Calculated properties

crystal  space group  system  functional  remark  lattice thermal conductivity κL (300 K, 1e21 defects/cm³) [W/mK]
4H-silicon carbide  P63mc  point defect Na_C, 4H polytype, hexagonal (h) C site, charge +3, Na relaxed off the site, like an interstitial beside a vacancy, no free-carrier scattering, averaged over directions  HSE06 (partly with r2SCAN force constants) + T-matrix and Boltzmann transport  the same calculation in r2SCAN missed its lab check on dopants that give free carriers; the defect's scattering is probably a little low; rough, as it's largely extrapolated to long waves; from a small supercell, whose images affect the defect strongly  44.3